Calculated properties

lanthanum magnesium germanide (La$_{5}$Mg$_{8}$Ge$_{8}$) in C2/m
functional: r²SCAN
states at the Fermi level: 0.26 per eV per atom

hafnium titanium arsenide (Hf$_{3}$Ti$_{4}$As$_{4}$) in Immm
functional: r²SCAN
states at the Fermi level: 0.49 per eV per atom

strontium iridium boride (SrIr$_{12}$B$_{6}$) in R$\bar{3}$m
functional: r²SCAN
states at the Fermi level: 0.68 per eV per atom

Ba2 O5 Sb1 in Pnma
functional: r²SCAN
states at the Fermi level: 0.47 per eV per atom

Y2CoSn4 in Amm2
functional: r²SCAN
states at the Fermi level: 0.55 per eV per atom

Cs1 O6 Te2 in Fd$\bar{3}$m
functional: r²SCAN
states at the Fermi level: 0.034 per eV per atom

K4PaPu3S8 in R-3m
functional: r²SCAN+rVV10
states at the Fermi level: 0.64 per eV per atom

Ni2 O6 Sb1 Zn1 in R3
functional: r²SCAN+U
states at the Fermi level: 0.031 per eV per atom

scandium titanium niobium nitride (ScTi$_{2}$NbN$_{4}$) in P2/m
functional: r²SCAN
states at the Fermi level: 0.38 per eV per atom

Nb-Au-In compound Nb$_{4}$AuIn in Cmmm
functional: r²SCAN
states at the Fermi level: 0.59 per eV per atom

Mg2 Ni1 Pt1 Zn2 Zr2 in P$\bar{4}$m2
functional: r²SCAN
states at the Fermi level: 0.47 per eV per atom

scandium iridium silicide (Sc$_{3}$Ir$_{7}$Si$_{4}$) in C2/m
functional: r²SCAN
states at the Fermi level: 0.31 per eV per atom

Ta4W2Al3C3 in C2/c
functional: r²SCAN
states at the Fermi level: 0.30 per eV per atom

calcium palladium boride (CaPd$_{2}$B) in P6$_{2}$22
functional: r²SCAN
states at the Fermi level: 0.49 per eV per atom

Hf-Ni-Pd compound HfNiPd in Amm2
functional: r²SCAN
states at the Fermi level: 0.37 per eV per atom

Sr-Ir-Ga compound Sr$_{3}$Ir$_{2}$Ga$_{9}$ in Immm
functional: r²SCAN
states at the Fermi level: 0.30 per eV per atom